Formula  Symmetry  Functional  Remark  Formation energy [eV per atom]
Co3 Ni1  No. 59  LDA  doubtful: it includes the strain energy of another functional's geometry  0.01